Within DFT (r2SCAN), hafnium(IV) silicate [I4_1/amd] (+1% (001) biaxial strain) is found to have a calculated smallest direct gap of 6.207 eV.

ordered Mg0.5Cd0.5Se0.5Te0.5 [R3m] was studied in hybrid DFT (HSE06), where its calculated smallest direct gap equals 1.797 eV.